At the PBEsol level, ilmenite-type SnMnO3 (R-3) shows a largest on-site spin moment of 4.000 μ_B.
According to r²SCAN, Rb3CoF5 (P4/mbm) has a largest on-site spin moment of 2.700 μ_B.
According to r²SCAN, rhombohedral Cr3MnAg2O8 (R3m) has a largest on-site spin moment of 4.390 μ_B.
At the PBE+rVV10L level, monoclinic IrTiBr6 (C2/c) shows a largest on-site spin moment of 0.838 μ_B.
According to PBE0, rhombohedral Mn2BiScO6 (R3) has a largest on-site spin moment of 4.250 μ_B.
At the r²SCAN level, tetragonal Ga2FeRu (P4/mmm) (at 6 GPa) (remark: doubtful) shows a largest on-site spin moment of 2.277 μ_B.
At the PBE level, PbFe2O4 (Cc) (+1.5% shear strain between [010] and [001]) shows a largest on-site spin moment of 3.526 μ_B, an E_strained − E_unstrained of 0.185 meV atom⁻¹ and a τ of 0.212 GPa.
According to r²SCAN, hexagonal VNa3Ge2O7 (P63/mmc) has a largest on-site spin moment of 1.880 μ_B.